DFT results

gas-phase dissociative electron attachment e⁻ + Hf(NMe2)3(NEtMe) → Hf(NMe2)3 + NEtMe⁻ by PBE0-D3(BJ)//ωB97X-D3(BJ) (remark: not checked against measurements) => thermochemical threshold energy at 0 K 3.46 eV
tetragonal Sn2Rh (space group No. 140), r2SCAN structure by GGA-PBEsol => product ρλ of resistivity and mean free path (constant mean free path, along a) 13.2 ×10⁻¹⁶ Ω m², product ρλ of resistivity and mean free path (constant mean free path, along c) 19.5 ×10⁻¹⁶ Ω m², product ρλ of resistivity and mean free path (constant mean free path, from the conductivity's mean over directions) 14.8 ×10⁻¹⁶ Ω m²
a-SiO2 (4.1 OH/nm²), reaction Mo(CO)6 → Mo(CO)5* + CO at a full inhibitor layer of butyl(dimethylamino)dimethylsilane (bound by SiMe2(nBu)(NMe2) + H* → SiC6H15* + C2H7N; 2.1 per nm²), less one molecule per cell,, 1.45 nm² cell by r2SCAN+rVV10 (remark: not checked against measurements; one patch of a glass that a learned potential made; the slab has a lower form) => transition-state energy (relative to the separated reactants) 0.77 eV, activation barrier (from the adsorbed state) 1.36 eV, shift of the transition-state energy by the inhibitor (inhibited less uninhibited surface, each at its best site) 0.40 eV, reaction energy (from the separated reactants to the adsorbed products) 0.39 eV, reaction energy (from the separated reactants to the separated products) 0.60 eV
a-TiO2 (4.1 OH/nm²), reaction O-H* + Hf(NMe2)4 → O-Hf(NMe2)3* + HNMe2 (Hf(NMe2)4 = tetrakis(dimethylamido)hafnium) at a full inhibitor layer of trimethoxy(propyl)silane (bound by Si(nPr)(OMe)3 + H* → SiC5H13O2* + CH4O; 2.0 per nm²), 1.46 nm² cell, gas at 10 Pa by transition-state theory on r2SCAN+rVV10 (remark: not checked against measurements; from a constrained structure, not a true saddle; one patch of a glass that a learned potential made; other bonds change too; the top may be a constrained point on the way into the layer; with estimated vibrations) => Arrhenius activation energy of the reaction from the adsorbed state (250 °C) 0.71 eV, log10 of the prefactor of the reaction from the adsorbed state in s⁻¹ (250 °C) 9.2, log10 of the rate constant of the reaction from the adsorbed state in s⁻¹ (250 °C) 2.4, log10 of the reverse rate constant in s⁻¹ (250 °C) 0.4, log10 of the reaction probability per collision (250 °C) -9.2
Si dangling bond with mixed back-bonding (two O, one Si) near SiO2-covered Si(110), 1.4 Å into the amorphous SiO2 from interface 1, total charge 0, reaction: Si• + H2O → Si-OH + H by HSE (remark: one path at one site in one model; the released atom ends up bonded, not free; an end point may not be fully relaxed; more than one step, with one saddle converged; not checked against measurements) => energy of the transition state relative to the neutral dangling bond alone and H2O in the gas 0.43 eV
the gas-phase reaction OCHNCO → NCHO + CO by a collision-limit estimate on ωB97M-V//PBE0-D3(BJ) with Lindemann falloff (remark: not checked against measurements; the products need a change of spin) => log10 of an upper bound on the rate constant in s⁻¹ (300 °C, in 100 Pa of N2) -16.0
the gas-phase reaction GaF3(NHMe2) → GaF3 + HNMe2 by a collision-limit estimate on CCSD(T)//PBE0-D3(BJ) (remark: not checked against measurements) => log10 of an upper bound on the high-pressure rate constant in s⁻¹ (200 °C) -2.1, log10 of an upper bound on the high-pressure rate constant in s⁻¹ (300 °C) 1.4, log10 of an upper bound on the high-pressure rate constant in s⁻¹ (400 °C) 3.9
two-atom system of uncharged Mn and Ru in free space, lowest electronic state found, classical scattering by the repulsive part of the potential, by centre-of-mass energy by scalar-relativistic LDA (remark: not checked against measurements) => momentum-transfer cross section (at 100 eV) 3.53 Å², momentum-transfer cross section (at 300 eV) 2.33 Å², momentum-transfer cross section (at 1000 eV) 1.35 Å², momentum-transfer cross section (at 3000 eV) 0.717 Å²